Simulation summary

crystal  symmetry  lab value  theory  remark  result
Ca2NiRhSb2  Ibam  -  r2SCAN  -  quadrupole coupling size (Ni) 13.8 MHz; highest NQR line (Ni) 7.28 MHz; field gradient Vzz (Rh) -2.62 ×10²¹ V/m²; field gradient's asymmetry (Rh) 0.37; field gradient Vzz (Sb) -4.41 ×10²¹ V/m²; field gradient's asymmetry (Sb) 0.38
Tl3TbEr2Se6  C2/m  -  r2SCAN+rVV10  4f levels left out  energy above hull 0.0 meV/atom; density 7.77 g/cm³; formation energy with spin-orbit coupling -1.569 eV/atom
monoclinic Tl₃CeSb₂Se₆  C2/m  -  r2SCAN+rVV10  -  mean Bader basin volume (Tl) 30.7 Å³; mean Bader basin volume (Ce) 21.5 Å³; mean Bader basin volume (Sb) 22.5 Å³; mean Bader basin volume (Se) 31.9 Å³
orthorhombic RuBr₃  Pmmn  -  r2SCAN+rVV10  -  hole mass (along b) 4.0 m_e; hole mass (along a) 4.4 m_e; hole mass (along c) 4.5 m_e
hexagonal V₄GaC₂Sb  P6̄m2  -  r2SCAN  -  formation energy -0.42 eV/atom
tetragonal Ta₃Au₂  I4/mmm  -  r2SCAN  -  reflectance (450 nm) 53 %; reflectance (550 nm) 51 %; reflectance (633 nm) 51 %; reflectance (650 nm) 51 %
tetragonal Ag₂S  P4/nmm  Ag2S (P21/c): refractive index = 3.55 (at 589 nm)  r2SCAN shifted to the HSE06 gap  -  refractive index at long wavelengths 2.67; electronic permittivity 7.12; refractive index at 589 nm 3.05; birefringence at long wavelengths 0.272; birefringence at 589 nm 0.536; onset of direct absorption at 1 per μm 2.33 eV
triclinic HgIn₂UI₆  P1  -  r2SCAN+U  -  electrons per atom (filled shells, U 5f) 2.8; band centre from the valence band top (filled shells, U 5f) -1.28 eV; electrons per atom (filled shells, I 5p) 5.2; band centre from the valence band top (filled shells, I 5p) -1.95 eV